At the r2SCAN with HSE06 band edges level, Fe on Al's site in alpha-Al2O3 (R-3c) (remark: less sure for a partly filled d or f shell; the host's gap may be too narrow; this method missed its lab check) shows a (2+/+) charge transition level above the VBM of 1.19 eV, a (2+/+) charge transition level below the CBM of 6.92 eV, a (+/0) charge transition level above the VBM of 1.88 eV, a donor ionization energy (+/0) of 6.23 eV, an acceptor ionization energy (0/−) of 4.58 eV and a (0/−) charge transition level below the CBM of 3.53 eV. At the DFT (r2SCAN) level, an O atom (bonded to 3 In; to 3 In and 1 Ga without the defect; 1.62 Å from the defect) at interstitial H (charge -1; as a hydroxyl; nearest metals Ga at 2.5 Å, In at 2.6 Å, In at 2.8 Å, In at 2.9 Å and In at 3.0 Å) in amorphous In-Ga-O with In:Ga = 1:1 (remark: such values missed their lab check; a learned potential made the glass; metals trap two of the electrons, and in HSE06 such forms are almost never as stable as charge +1; includes a lasting rearrangement of the glass) shows an oxygen-17 quadrupolar coupling C_Q of 3.35 MHz and a η_Q of 0.64. According to harmonic transition-state theory on optB88-vdW//rev-vdW-DF2, the reaction CH3CH2C(O)CHCHCHCH* → CH3CH2C(O)CHCHCHC* + H* on Ru(0001) (remark: the same calculation in rev-vdW-DF2 missed its lab check on barriers) has a log₁₀ of the forward rate constant k_f (s⁻¹) at 200 °C of 9.8, a log₁₀ of the forward rate constant k_f (s⁻¹) at 300 °C of 10.3, a log₁₀ of the forward rate constant k_f (s⁻¹) at 400 °C of 10.7 and a log10 of the reverse rate constant in s⁻¹ at 300 °C, per site at unit coverages of 7.3. According to rev-vdW-DF2//r2SCAN+rVV10, the etch step (*N)2(*NH)Si(NH2) + FNO(g) → (*N)2(*NH)SiF + NH2(NO)(g) (FNO replacing NH2) on β-phase Si3N4(0001) with mixed surface termination, 6.0 NH2 plus 6.0 NH per nm² (lateral cell area of 1.50 nm²) (remark: not checked against measurements) has an adsorption energy of the reactant in the initial state, negative when bound of -0.41 eV, an energy of the separated products relative to the separated reactants of -1.48 eV, a ΔE from separated reactants to adsorbed products, prior to desorption of -1.94 eV and a desorption energy of the volatile product of 0.46 eV. According to hybrid DFT (HSE06), low-density amorphous InGaZnO4 (5.53 g/cm³) with one O atom replaced by N (O site, originally CN = 4 with r(O–In) = 2.13, 2.16, 2.22, 2.34 Å) (remark: a learned potential made the glass; not checked against measurements, and a related check on crystals missed; one site in one model) has a (+/−) charge transition level above the VBM of 1.44 eV. According to r2SCAN+rVV10, the reaction Si-N + H2S → Si-SH + H-N of one molecule with one Si-N bond in hydrogenated amorphous silicon carbonitride (a-SiCN:H, 39 at.% H, Si36N22C28H54 cell) (at one 1.81 Å bond picked as typical, with the attacked Si bonded to 1 H, 1 N and 2 C, and the leaving N to 3 Si at angles of 109° and 123° to the bond, at the transition state) (remark: the glass is a bond-switching model) has a q_Bader(attacked Si) of 2.73 e, a Bader charge q(N) of the leaving atom of -2.12 e, a Bader charge of the molecule-derived S of -0.44 e and a partial charge (Bader) on the transferred H of 0.36 e. At the RPBE ΔSCF on r2SCAN+rVV10 geometries level, a B atom (bonded to 3 O) of gaseous triethoxyborane (B(OEt)3) (one molecule in free space) shows an E_B(B 1s) (E_vac = 0, calibrated to one experimental line) of 197.61 eV and a B 1s chemical shift referenced to the boron atom bonded to 3 Cl in the free BCl3 molecule of -2.37 eV. At the HSE06 (partly with r2SCAN force constants) + T-matrix and Boltzmann transport level, iodine on the carbon site in 3C-silicon carbide (F-43m, #216) (charge state +3, free-carrier scattering neglected, defect concentration 1 × 10²⁰ cm⁻³) (remark: the same calculation in r2SCAN missed its lab check on dopants that give free carriers; from a small supercell, whose images affect the defect strongly) shows an average phonon-defect scattering rate at 2 THz due to the mass difference only of 1.5 ns⁻¹, an average phonon-defect scattering rate at 3 THz due to the mass difference only of 13 ns⁻¹, an average phonon-defect scattering rate at 4 THz due to the mass difference only of 110 ns⁻¹, an average phonon-defect scattering rate at 6 THz due to the mass difference only of 270 ns⁻¹, an average phonon-defect scattering rate at 8 THz due to the mass difference only of 80 ns⁻¹ and an average phonon-defect scattering rate at 12 THz due to the mass difference only of 73 ns⁻¹.